{"compound": "B2 Ga1 N2 P1", "space_group": "I-4m2", "system": "at the lattice parameters of AlB2N2P", "method": "r2SCAN", "theoretical energy gap [eV]": 1.1}
{"compound": "TiGa2Al3", "space_group": "P-4m2", "method": "SevenNet-0 (machine-learned potential)", "remark": "without LO-TO splitting", "highest optical phonon frequency at Γ [cm-1]": 281}
{"compound": "HfCoNiSi3 (hafnium cobalt nickel silicide)", "space_group": "R3m", "system": "4 GPa", "method": "r2SCAN", "dilatation ΔV/V [%]": -2.225}
{"compound": "HfTiMoCu intermetallic", "space_group": "F-43m", "method": "PET-OMat-S (machine-learned potential)", "lowest zone-center optical phonon frequency (negative if imaginary) [cm-1]": 162.5}